First-principles data

TaS3 (space group P-1) by r²SCAN+rVV10 → net spin moment 0.0 μB/atom
ScAlNb2Te6 (space group P1) by r²SCAN+rVV10 → formation energy per atom -0.7 eV/atom
Ti2SnO6 (space group Pca21) by r²SCAN+rVV10 → V/N 11 Å³ per atom
infinite-layer SrCuO2 (space group P4/mmm) by r²SCAN+U → mass density 5.76 g/cm3, energy above the lowest-energy combination of other phases 11 meV per atom [experimental value: SrCuO2 (Cmcm): density 5.32 g/cm³ (single crystal, X-ray density)]